Simulation summary

monoclinic AgYSTe in P2_1, No. 4; MACE-MPA-0+D3(BJ) (machine-learned potential); B_0 56 GPa
ScAlCl6 in R3; PET-OMat-S+D3(BJ) (machine-learned potential); B_0 19 GPa
rhombohedral ScGaO3 in R3c, No. 161; DFT (r2SCAN); B_0 195 GPa
tetragonal Au4Mn3 in I4/mmm, No. 139; DFT (PBEsol) (remark: not the ground state); B_0 130 GPa
orthorhombic Ni7Co2Fe3 in Pmmm, No. 47; MACE-MPA-0 (machine-learned potential); B_0 200 GPa
HfZrSi4 in P-1; DFT (PBEsol); B_0 137 GPa
tetragonal Ga4Si2SeS in I-4, No. 82; DFT (PBEsol); B_0 66 GPa
tetragonal CdPb4S3Se2 in I4mm, No. 107; DFT (PBEsol); B_0 57 GPa
orthorhombic Pd2ZrSi2 in Cmc2_1, No. 36; PET-OMAD-S (machine-learned potential); B_0 164 GPa
rhombohedral SnZnO3 in R-3c, No. 167; MACE-MPA-0 (machine-learned potential); B_0 167 GPa
cubic Mg4Co in Pm-3m, No. 221; rVV10; B_0 40 GPa
orthorhombic Sn3TeO4Br2 in Amm2, No. 38; MACE-MPA-0 (machine-learned potential) (remark: doubtful: it relaxed to a cell whose proportions differ from the given one's by over 8%); B_0 35 GPa
Pd2Bi in P-62m; DFT (PBEsol); B_0 128 GPa
monoclinic CuI2Cl in P2_1/m, No. 11; SevenNet-l3i5 (machine-learned potential); B_0 13 GPa
rhombohedral Al2FeLaO6 in R3, No. 146; DFT (PBEsol) (remark: not the ground state); B_0 192 GPa
Y3Ga in Cmmm; PET-MAD-S 1.6 (machine-learned potential); B_0 48 GPa